DFT results

Task: estimate the PBEsol on HSE06 geometries result for the Ge–Mn complex (GeGa–MnGa) in GaN (charge 0, spin 5/2, about C1 symmetry, nucleus: Ga with 4 N at 1.91 to 1.96 Å, 3.17 Å from the atom with the most spin) (remark: the isotropic part lacks core polarization).
Answer: A_iso(⁶⁹Ga) 12.1 MHz and ⁶⁹Ga anisotropic hyperfine parameter b (A∥ = a + 2b) 0.65 MHz

Task: estimate the PBEsol on HSE06 geometries result for an Ir-for-Ga substitution (IrGa) in GaAs (charge +1, spin 1/2, about C3v symmetry, nucleus: Ga with 4 As at 2.44 to 2.48 Å, 4.08 Å from the atom with the most spin, mean of 3 alike) (remark: sensitive to the k-mesh; rough, as it's sensitive to the k-mesh; the isotropic part lacks core polarization).
Answer: A_iso(⁶⁹Ga) 159 MHz and ⁶⁹Ga anisotropic hyperfine parameter b (A∥ = a + 2b) 7.70 MHz

Task: estimate the r2SCAN on HSE06 geometries result for the Cl–Mg complex (ClO–MgGa) in monoclinic Ga2O3 (charge +1, spin 1/2, on the O site with 3 Ga at a mean 1.91 Å and the Ga site with 6 O at a mean 2.00 Å, about C1 symmetry, nucleus: Ga with 4 O at 1.81 to 1.92 Å, 1.92 Å from the atom with the most spin) (remark: the isotropic part lacks core polarization; in a test radical the isotropic part was over 25% off the all-electron value).
Answer: A_iso(⁶⁹Ga) -79.0 MHz and ⁶⁹Ga anisotropic hyperfine parameter b (A∥ = a + 2b) 1.99 MHz

Q: What does r2SCAN on HSE06 geometries give for S on P's site next to a vacancy of Ga in zinc-blende GaP (F-43m) (charge 0, spin 1, about C3v symmetry, nucleus: Ga with 4 P at 2.36 to 2.37 Å, 4.63 Å from the atom with the most spin, mean of 3 alike) (remark: the isotropic part lacks core polarization; in a test radical the isotropic part was over 25% off the all-electron value)?
A: The A_iso(⁶⁹Ga) is -5.62 MHz and the ⁶⁹Ga anisotropic hyperfine parameter b (A∥ = a + 2b) is -0.20 MHz.